Calculated properties

At the PET-OMat-S (machine-learned potential) level, the (111) facet of La₃Sn (Pm3̄m) (11.7 Å film) shows a surface energy per unit area of 0.66 J m⁻².

At the PET-MAD-S 1.6 (machine-learned potential) level, the (112̄0) facet of InS₂Tl-II (R3̄m) (7.7 Å film) shows a surface energy per unit area of 0.31 J m⁻².

At the DFT-PBE level, the (100) facet of CdCu₂La₂ (Cmmm) (4.3 Å film) shows a surface energy per unit area of 0.98 J m⁻².

At the DFT-PBEsol level, the (110) facet of BiCoTi (F4̄3m) (8.4 Å film) shows a surface energy per unit area of 1.60 J m⁻².

At the DFT-PBEsol level, the (010) facet of Al₂Cu (Cmmm) (11.6 Å film) shows a surface energy per unit area of 1.26 J m⁻².

According to optB86b-vdW, the (110) surface of B2 AuMg (Pm-3m) (4.6 Å film) (remark: doubtful: it includes the strain energy of another functional's geometry) has a surface energy per unit area of 1.04 J m⁻².

At the MACE-MPA-0 (machine-learned potential) level, the (010) surface of Zr2NiP (P21/m) (7.3 Å film) shows a surface energy per unit area of 1.88 J m⁻².

According to DFT-PBEsol, the (110) facet of CaFH (F4̄3m) (11.6 Å film) (remark: doubtful: it includes the strain energy of another functional's geometry) has a surface energy per unit area of 0.60 J m⁻².

According to DFT-PBE, the (112̄0) facet of Ba₃K₂Sr₃ (R3m) (7.1 Å film) has a surface energy per unit area of 0.22 J m⁻².

At the PBE+D3 level, the (100) facet of CuLaOSe (P4/nmm) (8.1 Å film) shows a surface energy per unit area of 0.98 J m⁻².

According to DFT (LDA), the (110) surface of BNbO4 (I41/amd) (6.5 Å film) has a surface energy per unit area of 1.82 J m⁻².

At the PET-OMat-S (machine-learned potential) level, the (11-20) surface of NbVC (P3m1) (4.5 Å film) shows a surface energy per unit area of 2.87 J m⁻².

According to MACE-MPA-0 (machine-learned potential), the (112̄0) facet of theta-NTa (8.8 Å film) has a surface energy per unit area of 2.68 J m⁻².

At the DFT-PBEsol level, the (010) facet of B₄Fe (Pnnm) (7.9 Å film) shows a surface energy per unit area of 3.90 J m⁻².

At the DFT-PBEsol level, the (010) facet of MgSb₂ (P2₁/m) (4.0 Å film) shows a surface energy per unit area of 0.48 J m⁻².

According to PET-OMat-S (machine-learned potential), the (11-20) surface of ZrNbN2 (P-6m2) (9.2 Å film) has a surface energy per unit area of 2.11 J m⁻².